Calculated properties

A surface F atom (bonded to Si, and to Hf of the adsorbate; level with the adsorbate-free surface's top heavy atom) beside intact adsorbed Hf(OMe)4 on β-Si3N4(0001) with 6.0 F and 6.0 NH per nm² (coverage 0.67 per nm²) was studied in r²SCAN ΔSCF on r²SCAN+rVV10 geometries (remark: its lab check passed, but had no case like this; at best metastable, as a reacted form is lower), where its F 1s binding energy (referenced to the vacuum level of the adsorbate-free surface, calibrated to one measured line) equals 692.36 eV.